First-principles data

Q: What does r2SCAN give for GaP in R-3m?
A: The energy relative to the zinc blende structure is 149.2 meV/atom.